Computed values

Crystal; System; Method; Remark; Segregation energy from the film's middle (negative if favorable) [eV per Gd]
a free-standing (101) film of 6 cation layers cut from anatase (I41/amd) TiO2; 2×1 cell, bare, doped with 2 Gd for Ti and 1 O vacancy per 39 Å² cell, dopants in the second cation layer; one-shot HSE06 on r2SCAN+rVV10 orbitals and geometries; the same calculation in r2SCAN+rVV10 missed its lab check; -0.210
m-HfO2 (-111) slab in vacuum (P21/c, 6 cation layers); 2 H2O adsorbed per face, 2 Gd for Hf and 1 O vacancy per 44 Å² cell, dopants in the second cation layer; PBEsol on r2SCAN+rVV10 geometries; the same calculation in r2SCAN+rVV10 missed its lab check; -0.280